First-principles data

HSE06 gives interstitial C in zinc-blende SiGe in F-43m (an ordered alloy, in its lowest form at each charge) (remark: not checked against measurements) a lowest principal value of the elastic dipole (positive if it expands the crystal) (charge +1, Fermi level at the valence band top) of -4.3 eV, a middle principal value of the elastic dipole (positive if it expands the crystal) (charge +1, Fermi level at the valence band top) of 6.9 eV and a highest principal value of the elastic dipole (positive if it expands the crystal) (charge +1, Fermi level at the valence band top) of 14.7 eV.